Calculated properties

## amorphous SiO<sub>2</sub> with 4.1 OH/nm², reaction O-H* + Ta(NtBu)(NMe2)3 → O-Ta(NtBu)(NMe2)2* + HNMe2 (Ta(NtBu)(NMe2)3 = (tert-butylimido)tris(dimethylamido)tantalum), A = 1.45 nm² per cell
r²SCAN+rVV10 results
remark: one patch of a glass that a learned potential made; the slab has a lower form
length of the Ta-O bond created by the reaction, measured in the product: 2.01 Å